CuSnSb (P3m1, No. 156) was studied in optB88-vdW, where its DOS within ~0.4 eV of E<sub>F</sub> equals 0.416 states/eV per atom.

A neutral Sn-on-Si antisite defect (site 7 of 7) in Sn<sub>8</sub>Si<sub>7</sub>C (P1, No. 1) (32-atom simulation cell) was studied in PBEsol, where its DOS within ~0.4 eV of E<sub>F</sub> equals 0.195 states/eV per atom.